First-principles data

With r2SCAN+rVV10, we obtain for a monoclinic Al₂In₂Pd₇Pt(101̄) slab (Pm, no. 6) a surface energy γ of 1.74 J m-2.
With r2SCAN meta-GGA, we obtain for Hg3ZnTeS3 (R3m) a net spin moment of 0.00 μB per atom.
With r2SCAN meta-GGA, we obtain for orthorhombic CsO₅PdRbTe (Pmmn, no. 59) a net spin moment of 0.00 μB per atom.
Calculations on a tetragonal As₄GeHg₂Sn(114) slab (I4̄, no. 82) with r2SCAN+rVV10 (remark: perhaps lowered by a distortion) yield a surface energy γ of 0.66 J m-2.
Calculations on trigonal AlC₂₉NSi₂₉ (P31m, no. 157) with derived from HSE06, and from the study of doping limits (r2SCAN, against HSE06's band edges) yield a Fermi energy range ΔE_F between the two doping limits of 0.46 eV.
Calculations on the N_O defect in x-Ca₂O₄Si (P2₁/c, no. 14) with the study of a defect (r2SCAN, against HSE06's band edges) yield a defect formation energy (DFE) with E_F at the center of the band gap, under defect-favoring growth conditions of 1.94 eV.
With r2SCAN meta-GGA, we obtain for tetragonal Ag₂NiSe₄Ta (P4̄2m, no. 111) a heat of formation of -0.49 eV per atom.
With an estimate of Ce³⁺'s light (r2SCAN+U ΔSCF and a learned potential's force constants), we obtain for monoclinic CaLi₃N₄PSr (P2₁, no. 4) an estimated Stokes shift of the Ce³⁺ emission of 0.51 eV and an estimated FWHM of each of the two Ce³⁺ emission bands at room temperature of 296 meV.
Calculations on orthorhombic As₂BaLi₂NiRb₂S₂ (Pmma, no. 51) with r2SCANh yield a net spin moment of 0.00 μB per atom.
Calculations on NaPd7 (P63/mmc) with BEEF-vdW yield a volume of 16.2 A^3/atom.
With HSEsol, we obtain for monoclinic H₂K₇La₅O₁₀ (C2/m, no. 12) a volume of 18.3 A^3/atom.
Calculations on the Heᵢ defect in hexagonal Ru₂Zr (P6₃/mmc, no. 194) with r2SCAN meta-GGA (remark: in a cell of 12 atoms) yield a binding energy of a single interstitial He atom of -3.16 eV and a V(host + one He atom) − V(host) of 5.3 Å^3.